crystal & case & functional & remark & energy of formation from Co(s), NH$_3$(g), H$_2$O(g) and H$_2$(g) [eV] & change in adsorption energy relative to the clean surface (positive = weaker binding) [eV] \\
\hline
Co(NO) on Co/Si-terminated CoSi(100) with 15.4 preadsorbed Si atoms per nm² & surface cell area 1.17 nm² & RPBE//rev-vdW-DF2 & the same calculation in rev-vdW-DF2 missed its lab check on clean surfaces; the surface itself rearranges & 1.75 & -0.86 \\